First-principles data

Calculations on WFeSi (Pnma, #62) with DFT-r2SCAN yield a density of electronic states at ε_F of 0.68 per eV per atom. With DFT-r2SCAN, we obtain for SrCuScS₃ (P2₁/m, #11) a CBM effective mass of 0.64 m_0. With DFT-r2SCAN, we obtain for Ni₃Pd₂Pt₆ (P1̄, #2) a magnetization M of 0.5 μB per atom. With DFT-r2SCAN, we obtain for YAuSb2 (P4/nmm) a reflectivity (450 nm) of 59 %, a reflectivity (550 nm) of 56 %, a reflectivity (633 nm) of 56 % and a reflectivity (650 nm) of 55 %. With DFT-r2SCAN, we obtain for MnCuAl (P4/nmm, #129) a ΔH_f of -0.2 eV/atom. Calculations on CsAcMo₂O₇ (P4/mmm, #123) with r²SCAN+U yield a separation of the two highest valence bands in the VBM spin channel of 0.00 eV. With DFT-r2SCAN, we obtain for CrRh₂O₆ (P3̄1m, #162) a reflectivity (450 nm) of 29 %, a reflectivity (550 nm) of 30 %, a reflectivity (633 nm) of 26 % and a reflectivity (650 nm) of 25 %. Calculations on Ti₂TaFe₃ (P4/mmm, #123) with DFT-r2SCAN yield a B_0 of 164 GPa. Calculations on antiperovskite PdCu₃N with DFT-r2SCAN yield an average atomic basin volume of palladium from Bader analysis of 17.4 Å³, an average atomic basin volume of copper from Bader analysis of 10.3 Å³ and an average atomic basin volume of nitrogen from Bader analysis of 8.5 Å³. Calculations on MgPdPtAu (Pmmm, #47) with DFT-r2SCAN yield a 4d-projected local density of states at the Fermi level per eV per palladium atom of 0.43, a 5d-projected local density of states at the Fermi level per eV per platinum atom of 0.64 and a 5d-projected local density of states at the Fermi level per eV per gold atom of 0.19. Calculations on GdAuZn2 (Cmcm) with DFT-r2SCAN yield a ΔH_f of -0.6 eV/atom. Calculations on BaSbF6 (C2/m) with DFT-r2SCAN yield a magnitude of the Sb quadrupole coupling constant of 0.491 MHz and a highest zero-field quadrupole resonance frequency of the Sb nuclei of 0.147 MHz.